Formula; System; Method; Remark; Harmonic wavenumber [cm⁻¹]
β-phase Si3N4 (0001) surface with areal densities of 6.0 NH2/nm² and 6.0 NH/nm²; band of the antisymmetric N-H stretch of hydrogen-bonded NH2 bonded to Si (one mode per cell) at the reacting site after the step N-H* + Si(nPr)(OMe)3 → N-Si(nPr)(OMe)2* + MeOH, computational cell 1.5 nm² in area; rev-vdW-DF2; "such values missed their lab check in r2SCAN+rVV10; the product may have lower forms"; 3478